* CdGaFe₆ [P4/mmm]: WC (remark: doubtful: it includes the strain energy of another functional's geometry) formation energy 0.10 eV/atom
* Ba₃SiN₃ [R-3]: MACE-MPA-0+D3(BJ) (machine-learned potential) formation energy -0.87 eV/atom